Crystal; System; Theory; Remark; Oxygen partial atomic charge (IAO scheme, ground state) [e]
SiO2/Si(110) system with nitrogen incorporation; "O atom (bonded to 2 Si at 1.59 to 1.60 Å with an angle of 147°; 5.8 Å into the amorphous SiO2 from the interface) in a stack"; hybrid DFT (HSE06); one small model of the interface; -0.93
HfO2/SiO2 doped with Al on (001)-oriented Si; "O atom (bonded to 4 Hf at 2.08 to 2.42 Å; 4.8 Å into the amorphous HfO2 from the SiO2/HfO2 interface nearest the channel's upper face) in a stack"; hybrid DFT (HSE06); one small model of the interface; -0.80
SiO2 on 4H-SiC(11-20); "O atom (bonded to 2 Si at 1.65 to 1.68 Å with an angle of 121°; 4.9 Å from the defect's centre; 0.7 Å into the amorphous SiO2 from the interface) at an O vacancy (charge 0; 0.6 Å into the amorphous SiO2 from the interface) in a stack"; hybrid DFT (HSE06); one small model of the interface; -0.88